Compound; Symmetry; Case; lab value; Theory; Longitudinal acoustic velocity (polycrystalline average) [km s⁻¹]; Transverse acoustic velocity vT in polycrystalline form [km s⁻¹]; Debye temperature from elastic constants [K]
cubic Rb₂Se; -; +1.5% biaxial strain in the (001) plane; -; PBEsol; 2.693; 1.466; 139.4
cubic ordered InSb₀.₂₅P₀.₇₅; P-43m, cubic; -; -; PET-OMAD-S (machine-learned potential); 4.289; 2.332; 256.6
cubic ordered Sn₀.₇₅Si₀.₂₅C; P-43m, cubic; -; -; PET-OMAD-S (machine-learned potential); 6.505; 3.746; 509.9
wurtzite AlN; P6₃mc, hexagonal; +2% biaxial strain in the (0001) plane; "unstrained AlN (P63mc): transverse speed of sound 6.27 km/s (ceramic, hot pressed, 1% porosity); unstrained AlN (wurtzite, P63mc): longitudinal speed of sound 10127 m/s, Debye temperature 950 K (0 K, calorimetric)"; PBEsol; 10.26; 6.050; 903.9
cubic elpasolite Cs₂NaYF₆; -; -; -; PET-OMAD-S (machine-learned potential); 3.701; 2.068; 260.1
cubic ordered InSb₀.₇₅P₀.₂₅; P-43m, cubic; -; -; PBEsol; 3.742; 2.015; 210.6
TiNbH4; P4/mmm; -; -; PBE; 6.649; 3.251; 552.8
cubic TaO; Pm-3m, cubic; -; -; PET-OMAD-S (machine-learned potential); 5.915; 3.335; 479.3
L21 ZrCu₂Al; -; -; -; PET-OMAD-S (machine-learned potential); 5.077; 2.363; 323.6
cubic AuGa₂; Fm-3m, cubic; -; Debye temperature 140 K (from 197Au recoil-free fraction, Mössbauer recoil-free fraction); PET-MAD-S 1.6 (machine-learned potential); 3.382; 1.383; 175.2
L12 Pt3Sc; Pm-3m; -; -; PET-OMAD-S (machine-learned potential); 4.400; 2.375; 317.1
B2 RuAl; -; -; -; PET-OMAD-S (machine-learned potential); 6.453; 3.499; 492.4
GaB3P4; P-43m; -; -; PBEsol; 9.120; 5.687; 783.5
C15 ScAl₂; Fd-3m, cubic; -; -; PET-OMAD-S (machine-learned potential); 7.218; 4.423; 557.1
trigonal ZnSiN₂; P3m1, trigonal; +1% biaxial strain in the (0001) plane; -; PBEsol; 7.915; 4.410; 665.9
cubic TiAl₂; Fm-3m, cubic; -; -; PET-OMAD-S (machine-learned potential); 5.444; 2.183; 274.1
cubic ordered YCd₀.₂₅Hg₀.₇₅; Im-3m, cubic; -; -; PBEsol; 3.469; 1.748; 200.3
zinc-blende ZnSe; -; -; longitudinal speed of sound 4.58 km/s, transverse speed of sound 2.46 km/s, Debye temperature 273 K (cubic, 300 K); PBEsol; 4.389; 2.309; 272.6
B2 TiRu; Pm-3m; -; -; SevenNet-0 (machine-learned potential); 5.775; 2.468; 339.1
trigonal LiMg₂Ag₃; P-3m1, trigonal; -; -; LDA; 4.086; 1.986; 262.6
rock-salt MgS; Fm-3m, cubic; -; -; PET-OMAD-S (machine-learned potential); 7.296; 4.482; 568.8
cubic Laves phase LaRh₂; -; on the lattice of LaPt2; -; PET-MAD-S 1.6 (machine-learned potential); 3.955; 1.930; 237.7
rock-salt LiCl; Fm-3m, cubic; -; longitudinal speed of sound 5.17 km/s (rock salt, 300 K, Hill average of measured single-crystal constants, ultrasonic pulse), transverse speed of sound 3.052 km/s (rock salt, 295 K, Hill average of measured single-crystal constants, ultrasonic pulse), Debye temperature 422 K (calorimetric, limit T to 0 K); PBE; 5.349; 3.144; 403.0
cubic ordered Al₀.₇₅Ga₀.₂₅P; P-43m, cubic; -; -; PET-OMAD-S (machine-learned potential); 7.061; 3.935; 477.5